Calculated properties

With MACE-MPA-0 (machine-learned potential), we obtain for Hf3Co8Cu in R3m (remark: without LO-TO splitting) an ω_max(Γ) of 300 cm-1.